crystal  symmetry  system  theory  remark  result
Ti3InAl2  P4/mmm  -  TM  -  density of states within about 0.4 eV of the Fermi level 0.840 states/eV per atom
Co₂CrTi  P4/mmm  -  GGA-PBEsol  -  density of states within about 0.4 eV of the Fermi level 0.721 states/eV per atom; spin polarisation near the Fermi level 46.71 %; largest spin moment on one atom 2.111 μB
AlCaZn₃(100)  I4mm  10.4 Å film  LDA  -  density of states within about 0.2 eV of the Fermi level 0.498 states/eV per atom
AgAl₄Cu₂(100)  I4mm  5.5 Å film  WC  doubtful: the cells may differ in a second way, such as a distortion that only some of them made, so their differences needn't come from the stated change  surface energy 1.37 J/m2